Computed values

Q: What does GGA-PBEsol give for MoPd₅Cu₂ (space group Fmmm, #69) (remark: doubtful: it relaxed to a cell whose proportions differ from the given one's by over 8%)?
A: The calculated band gap is 0.00 eV.

Q: What does GGA-PBEsol give for the (100) surface of Cu2InAlTe4 (space group I-42m) (12.2 Å film)?
A: The calculated band gap is 0.65 eV.

Q: What does HSE give for HfNb₅C₄ (space group C2/m, #12)?
A: The calculated band gap is 0.00 eV.

Q: What does r²SCAN give for Na₂Cu₂CrTe₄ (space group C2/m, #12)?
A: The calculated band gap is 0.00 eV.

Task: estimate the r²SCAN result for LaZn₂Ga₂ (space group Fmmm, #69).
Answer: calculated band gap 0.00 eV

Task: estimate the r2SCAN+D3(BJ)-ATM result for a (100) slab of KLiZnTe₂ (space group I4̄m2, #119) (13.0 Å film).
Answer: calculated band gap 1.76 eV

Q: What does PBEsol+D3(BJ) give for a (110) slab of NaAgC₂ (space group P4/mmm, #123) (10.5 Å film)?
A: The calculated band gap is 1.75 eV.

Q: What does HSE give for ordered YGa₁.₅Al₁.₅ (space group R3̄m, #166)?
A: The calculated band gap is 0.00 eV.

Q: What does HISS give for a (100)-oriented film of Ni₃Ge (about 9 Å thick, with Pd for the outermost Ni)?
A: The calculated band gap is 0.00 eV.

Task: estimate the HSE result for a (110) slab of CoNi₂B (space group Cmcm, #63) (7.8 Å film).
Answer: calculated band gap 0.00 eV

Q: What does HSE03 give for the (110) surface of Au8Ge (space group I4/mmm) (6.2 Å film)?
A: The calculated band gap is 0.00 eV.

Q: What does HSE give for CSi7 (space group C2/m)?
A: The calculated band gap is 0.00 eV.

Task: estimate the r²SCAN result for a (101)-oriented film of Ta₃B₂ (about 9 Å thick, with Hf for the outermost Ta).
Answer: calculated band gap 0.00 eV

Task: estimate the HSE result for ScTaAu8 (space group P4/m).
Answer: calculated band gap 0.00 eV

Q: What does DD-RSH-CAM give for BaTa2O6 (space group P-31m)?
A: The calculated band gap is 7.34 eV.
When BaTa2O6 (orthorhombic) is measured, the band gap is 4.1 eV.

Task: estimate the HSE result for a (110) slab of In₃Se₄ (space group C2/m, #12) (3.8 Å film) (remark: doubtful: a missing or small moment may come from starting with too little spin, or none).
Answer: calculated band gap 0.00 eV
Measurements on In3Se4 (phase not stated) find an optical gap of 0.55 eV (approximate, self-doped n-type).

Task: estimate the HSE result for Cs₂Se (space group Fdd2, #43).
Answer: calculated band gap 2.83 eV

Q: What does GGA-PBEsol give for a (101̄0) slab of Ti₂Pt₃Cu₃ (space group R32, #155) (10.1 Å film)?
A: The calculated band gap is 0.00 eV.

Q: What does GGA-PBEsol give for a (112̄0) slab of TiSi₂C₃ (space group P3m1, #156) (6.3 Å film)?
A: The calculated band gap is 0.69 eV.

Task: estimate the r2SCAN+rVV10 result for L12 NbRh₃.
Answer: calculated band gap 0.00 eV

Task: estimate the GGA-PBEsol result for B₂Al₈P₂Sb₇As (space group Pm, #6).
Answer: calculated band gap 0.00 eV

Q: What does WC give for Zr₃As₂ (space group Pnma, #62)?
A: The calculated band gap is 0.00 eV.

Q: What does HSE give for a (100) slab of BaZnTiSe₄ (space group P4/nbm, #125) (12.2 Å film)?
A: The calculated band gap is 2.63 eV.

Task: estimate the HSE result for W₄B₃ (space group C2/m, #12).
Answer: calculated band gap 0.00 eV

Task: estimate the HSE result for Ti3Zn (space group Pm-3m).
Answer: calculated band gap 0.00 eV

Task: estimate the HSE12s result for a (100) slab of Rb₂CrCl₄ (space group I4/mmm, #139) (7.4 Å film).
Answer: calculated band gap 3.15 eV

Q: What does HSE give for the (110) surface of Pt5Ag (space group P4/mmm) (9.8 Å film)?
A: The calculated band gap is 0.00 eV.

Task: estimate the r²SCAN result for a (010) slab of Ag₃BiTe₄ (space group Pmn2₁, #31) (15.5 Å film).
Answer: calculated band gap 0.00 eV

Q: What does mBEEF give for ZnGa₄As₄S (space group R3m, #160)?
A: The calculated band gap is 0.94 eV.

Q: What does r²SCAN give for a (101) slab of Ti₄Rh₅Al (space group P4/mmm, #123) (11.5 Å film)?
A: The calculated band gap is 0.00 eV.

Q: What does r2SCAN+D3(BJ) give for H₄Hg₂N₂BrCl (space group Pmm2, #25)?
A: The calculated band gap is 2.70 eV.

Q: What does r²SCAN give for Ba₄Sr₃Ca₂ (space group C2/m, #12)?
A: The calculated band gap is 0.00 eV.